DFT results

Al2CuRh3 (P4/mmm, No. 123), V_Rh^0 (14-fold site), periodic cell with 24 atoms by r²SCAN+rVV10 -> DOS within ~0.4 eV of E_F 0.468 states/eV per atom
Zr3V2C5 (C2/m), neutral Zr-on-V antisite, 30-atom cell by DFT-HSE06 -> DOS within ~0.4 eV of E_F 0.265 states/eV per atom